Computed values

With r2SCAN+rVV10, we obtain for a free-standing (100) film of 4 cation layers cut from antipolar orthorhombic (Pbca) Hf0.5Zr0.5O2 (indexed on a 10.0 × 5.2 × 5.1 Å cell, Hf and Zr in alternate planes, bare) (remark: not checked against measurements) a surface energy γ (mean of both faces) of 2.23 J/m², an energy measured from that of the bulk P21/c monoclinic structure of 942.3 meV per cation, an energy of the parent bulk crystal relative to the bulk monoclinic (P21/c) phase of 21.6 meV per cation and an unsigned vacuum potential jump ΔV_vac between opposite faces of 0.00 eV.

Calculations on a free-standing (110) slab of polar orthorhombic (Pca21) HfO2 with 8 cation layers (polar axis [001], 1 added O (peroxo) per side per 36 Å² cell) with LDA on r2SCAN+rVV10 geometries (remark: not checked against measurements) yield a surface energy γ (mean of both faces, relative to the crystal and free O2 at 0 K) of 1.73 J/m², an excess energy over the bulk monoclinic (P21/c) polymorph and free O2 molecules at 0 K of 541.8 meV per cation, an energy of the parent bulk crystal relative to the bulk monoclinic (P21/c) phase of 48.6 meV per cation, an adsorption energy per O atom as peroxide, relative to the bare film and O2 (negative if favorable) of -0.319 eV and an unsigned vacuum potential jump ΔV_vac between opposite faces of 1.69 eV.

With one-shot HSE06 on r2SCAN+rVV10 orbitals and geometries, we obtain for a slab model of the monoclinic ZrO2 (-101) surface (P21/c, free-standing, 8 cation layers) (unpassivated) (remark: not checked against measurements) a surface energy γ (mean of both faces) of 1.37 J/m² and an energy measured from that of the bulk P21/c monoclinic structure of 377.4 meV per cation.